Calculated properties

* Co<sub>5</sub>PbGe (space group P4/mmm): DFT (r2SCAN) (remark: doubtful: the cell isn't fully relaxed) magnetic moment per atom 1.12 μB per atom
* Heusler ZrCo<sub>2</sub>Al: DFT (r2SCAN) magnetic moment per atom 0.25 μB per atom [experimental value: saturation moment per atom = 0.15 μB (L2_1)]